First-principles data

| crystal | space group | case | method | result | measured |
|---|---|---|---|---|---|
| orthorhombic Cs3NbTe4 | Cmc2_1 | - | PBE | calculated smallest direct gap 1.41 eV | - |
| Li2FeO3 | P31 | double counting: following, kelvin: 600 | PBEsol+DMFT at 600 K, paramagnetic | paramagnetic bandgap Eg calculated with DMFT 0.5 eV; largest long-time local moment (z component, paramagnetic DMFT) 3.8 μB; largest DMFT instantaneous local moment m_inst along the spin quantisation axis 3.96 μB | - |
| Sc3FeC4 | Immm | - | r2SCAN | abs(P(EF)) 0.0 % | - |
| tetragonal BaO5Sc2Y | P4/mmm | - | PBE | net magnetic moment μ 0.00 μB per atom | - |
| tetragonal AlAu4 | I4/m | - | PBE | volumetric mass density 15.62 g/cm3; energy above the lowest-energy combination of other phases 38 meV atom⁻¹; cohesion energy 3.30 eV/atom; density of states at the Fermi energy 0.29 per eV per atom | AlAu4 (cubic, P4132): density 16.2 g/cm³ |
| IrO2F2 | Cc | transition: Néel | r²SCAN linear response, Monte Carlo | antiferromagnetic ordering temperature T_N from linear-response exchange parameters 106 K | - |
| orthorhombic BaO6V2 | C222 | - | DD-r²SCANH with spin-orbit coupling | Eg^dir − Eg (DD-r2SCANH) 0.06 eV | - |
| tetragonal ILuO | P4/nmm | - | r²SCAN+D4 | formation energy per atom -2.95 eV/atom | - |
| rhombohedral F6FeGa | R-3 | - | r²SCAN+U | volumetric mass density 4.12 g/cm3; energy above the lowest-energy combination of other phases 7 meV atom⁻¹ | - |
| fluorite CdF2 | Fm-3m | - | HSE06 | calculated band gap 5.21 eV | band gap 8.0 eV (approximate value) |
| orthorhombic BIrLi | Fddd | - | PBE | bulk modulus B 156 GPa | - |
| SrLaTe2 | Pnma | - | PBE | net magnetic moment μ 0.00 μB per atom | - |
| cubic Ba2H6MnRe | Fm-3m | - | r2SCAN | mean atomic volume 13.4 Å3/atom | - |
| monoclinic GaO5PZn | C2/m | - | r2SCAN | net magnetic moment μ 0.00 μB per atom | - |
| trigonal Bi2Li3Sm | P-3m1 | - | PBE | formation energy per atom -0.70 eV/atom | - |
| monoclinic ordered Na0.5Li0.5GdO2 | P2/c | - | r2SCAN | formation energy per atom -2.99 eV/atom | - |